DFT results

r2SCAN on HSE06 geometries run on baddeleyite-type HfO2, C_O–Sn_Hf center, charge -1, spin 1/2, on the O site with 4 Hf at a mean 2.20 Å, about C1 symmetry, nucleus: O with 3 Hf at 2.08 to 2.26 Å and 1 Sn at 2.34 Å, 2.71 Å from the atom with the most spin (remark: this charge is never the stable one) finished: ¹⁷O nuclear quadrupole coupling e²Qq/h = -1.21 MHz, spin density integrated over the atom's Voronoi cell = 0.027 electrons
r2SCAN on HSE06 geometries run on zircon-type HfSiO4, point defect Co_Hf, charge +1, spin 3, about C1 symmetry, nucleus: O with 1 Si at 1.67 Å and 1 Hf at 2.15 Å, 2.86 Å from the atom with the most spin (remark: a lower, rearranged state exists; the ground state is unsure) finished: ¹⁷O nuclear quadrupole coupling e²Qq/h = -9.50 MHz, spin density integrated over the atom's Voronoi cell = 0.614 electrons
r2SCAN on HSE06 geometries run on α-Al2O3 (#167), Ge_Al–N_O center, charge -1, spin 1/2, about C1 symmetry, nucleus: O with 3 Al at 1.81 to 1.94 Å and 1 Ge at 2.20 Å, 2.2 Å from the atom with the most spin (remark: this charge is never the stable one) finished: ¹⁷O nuclear quadrupole coupling e²Qq/h = 1.99 MHz, spin density integrated over the atom's Voronoi cell = 0.053 electrons
r2SCAN on HSE06 geometries run on bixbyite In2O3, Ga_In–N_O center, charge +3, spin 1, on the In site with 6 O at a mean 2.19 Å, about C1 symmetry, nucleus: O with 1 Ga at 1.97 Å and 3 In at 2.19 to 2.24 Å, 2.99 Å from the atom with the most spin (remark: the ground state is unsure) finished: ¹⁷O nuclear quadrupole coupling e²Qq/h = -2.23 MHz, spin density integrated over the atom's Voronoi cell = 0.030 electrons
r2SCAN on HSE06 geometries run on monoclinic ZrO2 (#14), Cl_O–Nb_Zr center, charge -1, spin 1/2, on the O site with 3 Zr at a mean 2.09 Å, about C1 symmetry, nucleus: O with 3 Zr at 2.09 to 2.26 Å and 1 Nb at 2.18 Å, 2.18 Å from the atom with the most spin finished: ¹⁷O nuclear quadrupole coupling e²Qq/h = -1.70 MHz, spin density integrated over the atom's Voronoi cell = 0.033 electrons
r2SCAN on HSE06 geometries run on hexagonal La2O3 (#164), Ge_La–V_O center, charge 0, spin 1/2, on the O site with 4 La at a mean 2.39 Å, about Cs symmetry, nucleus: O with 5 La at 2.40 to 2.85 Å, 3.19 Å from the atom with the most spin (remark: this charge is never the stable one) finished: ¹⁷O nuclear quadrupole coupling e²Qq/h = 1.21 MHz, spin density integrated over the atom's Voronoi cell = 0.034 electrons
DD-PBE0 on HSE06 geometries run on rutile (TiO2), point defect Y_Ti, charge 0, spin 1/2, about C1 symmetry, nucleus: O with 3 Ti at 1.92 to 2.05 Å, 2.75 Å from the atom with the most spin (remark: the sign means little, as η is near 1) finished: ¹⁷O nuclear quadrupole coupling e²Qq/h = 1.46 MHz
r2SCAN on HSE06 geometries run on antiferrodistortive TiSrO3, point defect Rh_Ti, charge 0, spin 1/2, about C1 symmetry, nucleus: O with 1 Ti at 1.95 Å, 1 Rh at 1.96 Å and 3 Sr at 2.68 to 2.76 Å, 1.96 Å from the atom with the most spin, mean of 2 alike (remark: some of the distortion may be the host's own) finished: ¹⁷O nuclear quadrupole coupling e²Qq/h = -4.66 MHz, spin density integrated over the atom's Voronoi cell = 0.070 electrons
r2SCAN on HSE06 geometries run on cubic Y2O3 (Ia-3), Al on Y's site next to Hf on Y's site, charge 0, spin 1/2, on the Y site with 6 O at a mean 2.28 Å and the Y site with 6 O at a mean 2.28 Å, about C1 symmetry, nucleus: O with 4 Y at 2.23 to 2.31 Å, 4.09 Å from the atom with the most spin (remark: the sign means little, as η is near 1) finished: ¹⁷O nuclear quadrupole coupling e²Qq/h = -0.95 MHz
r2SCAN on HSE06 geometries run on ordered Hf0.5Zr0.5O2 (#7), F_O–La_Hf center, polar orthorhombic phase, Hf and Zr in alternate (001) planes, charge +1, spin 1/2, on the O site with 1 Hf and 2 Zr at a mean 2.11 Å, about C1 symmetry, nucleus: O with 1 O at 2.07 Å, 1 Hf at 2.10 Å, 1 Zr at 2.11 Å and 1 La at 2.32 Å, with the most spin (remark: a lower, rearranged state exists) finished: ¹⁷O nuclear quadrupole coupling e²Qq/h = -7.93 MHz, spin density integrated over the atom's Voronoi cell = 0.483 electrons
r2SCAN on HSE06 geometries run on alpha-quartz SiO2 (#154), Sn_Si–Cu_i center, charge 0, spin 1/2, about C1 symmetry, nucleus: O with 1 Si at 1.61 Å, 1 Cu at 2.05 Å and 1 Sn at 2.11 Å, 2.11 Å from the atom with the most spin (remark: this charge is never the stable one) finished: ¹⁷O nuclear quadrupole coupling e²Qq/h = -2.63 MHz, spin density integrated over the atom's Voronoi cell = 0.156 electrons
r2SCAN on HSE06 geometries run on MgO (Fm-3m), Na on Mg's site next to a vacancy of Mg, charge 0, spin 3/2, about Cs symmetry, nucleus: O with 6 Mg at 2.07 to 2.14 Å, 5.83 Å from the atom with the most spin finished: ¹⁷O nuclear quadrupole coupling e²Qq/h = -0.82 MHz, spin density integrated over the atom's Voronoi cell = 0.041 electrons